Simulation summary

We ran PET-MAD-S 1.6 (machine-learned potential) on MgZr2Pt9 [P4/mmm] (+1% biaxial strain in the (110) plane) and found that its average volume per atom is 16.2 Å3/atom.